Simulation summary

At the PBEsol level, Al3P2As (C222) (under 3 GPa) shows a cell volume per atom of 21 Å^3/atom. At the r2SCAN level, CsRb3As4H4 (P1) shows a cell volume per atom of 27 Å^3/atom. According to LDA, ZnIn2Cl4 (C2/m) has a cell volume per atom of 22 Å^3/atom. At the r2SCAN+D3(BJ) level, BFCl2 (Cmcm) (under 6 GPa) shows a cell volume per atom of 16 Å^3/atom. At the r2SCAN level, LaSc2LuO6 (P3m1) shows a cell volume per atom of 13 Å^3/atom. At the optB86b-vdW level, Ir2NiGa (P4/mmm) shows a cell volume per atom of 13 Å^3/atom. According to PET-MAD-S 1.6 (machine-learned potential), Ca2MgAl3 (R-3m) has a cell volume per atom of 23 Å^3/atom. According to PET-OMat-S (machine-learned potential), YIr2B2C (I4/mmm) has a cell volume per atom of 13 Å^3/atom. According to r2SCAN+D3(BJ), SrBiAgSe3 (Cmcm) has a cell volume per atom of 26 Å^3/atom. At the HISS level, BaSr2In (I4/mmm) shows a cell volume per atom of 48 Å^3/atom. At the PBEsol level, GaAlN2 (R-3m) (under 3 GPa) shows a cell volume per atom of 9 Å^3/atom. At the MACE-MPA-0+D3(BJ) (machine-learned potential) level, CsCu2BiCl6 (R-3) (at 1.5 GPa) shows a cell volume per atom of 30 Å^3/atom.